First-principles data

The reaction Si-CH3 + H2S → Si-SH + CH4 of one molecule with one Si-CH3 bond in porous carbon-doped oxide (SiCOH) with a methyl-to-silicon ratio of 2:3 (Si$_{27}$C$_{18}$O$_{45}$H$_{54}$ supercell) (at one 1.84 Å bond picked as typical, with the attacked Si bonded to O at 1.62, O at 1.62, O at 1.64 and C at 1.84 Å, and the leaving C to H at 1.09, H at 1.09, H at 1.09 and Si at 1.84 Å at angles of 111°, 111° and 111° to the bond, in the product) was studied in r2SCAN+rVV10 (remark: the glass is a bond-switching model), where its Si–S distance (attacked atom to the molecule's S) equals 2.12 Å.